HSE06 gives potassium bismuth copper sulfide (KBi2CuS4) (Cmc21) a calculated Eg (direct) of 1.42 eV and a calculated E_gap with SO coupling of 0.64 eV.
r2SCAN predicts that yttrium bismuth selenide (Y3BiSe2) (C2/m) has a ΔHf of -1.69 eV/atom.
HSE06 gives yttrium iron chromium oxide (Y2FeCrO6) (P21/c) a calculated VBM–CBM gap of 3.04 eV.
r2SCAN gives lanthanum osmium oxide (La5Os2O12) (C2/m) a maximum local moment m_max of 0.69 μB, a magnetisation μ0M of 0.00 T and an energy of the lowest non-ferromagnetic order relative to the ferromagnetic state of -36 meV per magnetic atom.
r2SCAN predicts that a (112)-oriented surface of Sc-Co-Ga compound Sc2CoGa8 (P4/mmm) (spin polarisation off) has a γ_surf of 1.21 J/m^2.
r2SCAN+U gives FeTiSbO6 (P42nm) a maximum local moment m_max of 4.04 μB, a magnetisation μ0M of 0.00 T and an energy of the lowest non-ferromagnetic order relative to the ferromagnetic state of -10 meV per magnetic atom.
r2SCAN+rVV10 predicts that lead titanium tantalum oxide (Pb27Ti2TaO33) (P1) has an atomic volume of 18.0 Å3/atom.
r2SCAN predicts that the Cu-Au compound Cu5Au3 (Cmmm) has a bulk modulus K of 158 GPa.
r2SCAN+rVV10 predicts that the ilmenite-type ZnTiO3 (10-14) surface has a γ_surf of 1.13 J/m^2.
r2SCAN gives potassium copper thorium selenide (K2Cu2ThSe4) (C2/m) a calculated density of 5.37 g/cm³, an energy relative to competing phases of 3 meV/atom and an atomisation energy per atom of 4.15 eV/atom.
r2SCAN gives a (311)-oriented surface of strontium indium oxide (Sr6In2O) (Fm-3m) a work function φ of 2.68 eV.
HSE06 predicts that calcium iridium oxide (CaIr2O6) (P-31m) has a calculated Eg (direct) of 1.49 eV.
r2SCAN+rVV10 gives neutral V_Hg in magnesium mercury telluride (MgHgTe2) (I-42d) (μ_Hg at the Hg-rich limit) an E_f of 2.22 eV.
r2SCAN gives the (01-12) surface of Eu2In3Al (P3m1) a γ_surf of 0.83 J/m^2.
r2SCAN predicts that a (001)-oriented surface of zirconium titanium germanide (ZrTiGe) (I4/mmm) has a work function φ of 3.14 eV.
r2SCAN+rVV10 predicts that a (100)-oriented surface of potassium sodium antimonide (KNa2Sb) (Fm-3m) has a γ_surf of 0.52 J/m^2.
r2SCAN predicts that the AlAsO4 (211) surface (I-4) has a γ_surf of 1.11 J/m^2.
G0W0 from r2SCAN, with the vacuum from r2SCAN gives the (100) surface of MgGa2SiN4 (Pmn21) (remark: from the mean of two faces 1.0 eV apart) an ionization energy (G0W0) of 7.34 eV and an electron affinity from one-shot GW of 2.41 eV.
r2SCAN+rVV10 predicts that cesium tin phosphide (Cs2SnP2) (Ibam) has a calculated density of 4.05 g/cm³, an energy relative to competing phases of 9 meV/atom and an atomisation energy per atom of 2.95 eV/atom.
r2SCAN gives C_i in barium yttrium oxide (Ba2Y2O5) (C2/m) a net cell magnetic moment change ΔM for one added C atom of 2 μB.
r2SCAN+rVV10 predicts that CdGa4Sb4Se (R3m) has a CB to CB+1 separation ΔE at the CBM k-point of 0.26 eV, a minimum VB1–VB2 splitting over states near the VBM of 0.00 eV, a mh* along the lightest direction of 0.27 m0, a largest principal effective mass of holes of 4.00 m0, an absolute VBM offset between spin channels of 0.00 eV and an energy separation to the next band at the valence band maximum of 0.00 eV.
r2SCAN gives lithium vanadium oxide (LiVO3) (P-1) a shear modulus G of 21 GPa and a Young's modulus of 54 GPa.
LDA gives a (10-17)-oriented surface of bismuth telluride (Bi3Te4) (R-3m) a γ_surf of 0.37 J/m^2.
r2SCAN gives SnV4O12 (C2) a separation between the self-trapped electron level and the bottom of the conduction band of 1.19 eV and a stabilization energy due to electron self-trapping of 0.46 eV.
r2SCAN+rVV10 predicts that tantalum niobium vanadium selenide (TaNb2VSe8) (R3m) has a calculated density of 6.62 g/cm³, an energy relative to competing phases of 19 meV/atom, an atomisation energy per atom of 4.98 eV/atom and a total DOS at the Fermi energy of 0.33 per eV per atom.
the study of doping limits (r2SCAN+rVV10, against HSE06's band edges) gives HfSnS3 (Pnma) an n-type doping limit below the conduction band minimum of -0.03 eV, a p-type pinning level E_pin − E_VBM of 0.04 eV and a lower of the n-type and p-type doping limits of -0.03 eV.
r2SCAN+rVV10 predicts that Zn4TeS3 (P-43m) has a bulk modulus K of 71 GPa.
r2SCAN predicts that CuS2 (Pnnm) has a shear modulus G of 35 GPa and a Young's modulus of 92 GPa.
an optimally tuned hybrid (PBE-based) gives Si19Te8 (R3c) an optimally tuned short-range exact-exchange fraction of 25.7 % and a spread of the Wannier function used for tuning of 2.75 Å².
r2SCAN gives the Pa-Ru-In compound PaRu2In (Fm-3m) a specific surface energy of the easiest face in its most favourable termination of 1.02 J/m^2.
r2SCAN+rVV10 gives Zn5SeS4 (I-4m2) a donor level depth EC − ED (hydrogenic model) of 36.1 meV, an effective Bohr radius of a hydrogenic donor of 23.2 Å and an effective static dielectric constant seen by a point charge of 8.6.
r2SCAN with spin-orbit coupling gives magnesium cadmium telluride (Mg4CdTe5) (P3m1) a VBM spin splitting (r2SCAN) of 0.000 meV, a r²SCAN linear spin-splitting constant α_VBM of 0.00 eV Å, a proportion of Rashba-type spin texture at the VB edge calculated with r²SCAN of 0.00 %, a CBM spin splitting (r2SCAN) of 0.000 meV and a linear-in-k spin-splitting parameter of the conduction band edge from r²SCAN of 0.30 eV Å.